compound  space group  system  theory  result
tetragonal Mn2GaGe  #107  -  DFT-r2SCAN  J_s 0.007 T; spin polarisation at the Fermi level 29 %
Ta2Zn3Ge  P63/mmc  -  DFT-r2SCAN  colour parameter L* 78; a* (CIELAB colour) -1; CIE 1976 b* coordinate 4; C* value in CIELAB color space 4
tetragonal Ti5RhGa2  #139  -  DFT-r2SCAN  slope of ln(magnetic moment) vs. ln(volume) 6.76; bulk modulus 137 GPa
Ba2PdCuAl4  Amm2  -  DFT-r2SCAN  d_NN(Cu–Al) 2.49 angstrom; d_NN(Pd–Al) 2.56 angstrom; d_NN(Ba–Pd) 3.31 angstrom; d_NN(Ba–Cu) 3.35 angstrom
Sn2Te2Se  R-3m  119Sn Mössbauer spectrum  r2SCAN+rVV10  Sn Mössbauer shift δ (w.r.t. CaSnO3 or SnO2) 2.59 mm/s; Sn Mössbauer ΔE_Q -0.04 mm/s; V_zz(Sn) 0.50 ×10²¹ V/m²; quadrupole asymmetry parameter for tin 0.00
tetragonal RbK2TcO4  #121  -  DFT-r2SCAN  Rb 4p electron count per atom (filled states) 5.9; normalized first moment of the occupied Rb 4p projected density of states about the VBM -11.85 eV; K 3p electron count per atom (filled states) 5.9; normalized first moment of the occupied K 3p projected density of states about the VBM -14.07 eV; Tc 4d electron count per atom (filled states) 4.7; normalized first moment of the occupied Tc 4d projected density of states about the VBM -4.89 eV
monoclinic Ta2Cr4Zn3C3  #15  -  DFT-r2SCAN  d_NN(Cr–C) 1.96 angstrom; d_NN(Ta–C) 2.16 angstrom; NN Zn–Zn separation 2.57 angstrom
tetragonal PdGa8  #139  -  DFT-r2SCAN  colour parameter L* 95; a* (CIELAB colour) 0.00; CIE 1976 b* coordinate 0.00; C* value in CIELAB color space 0.00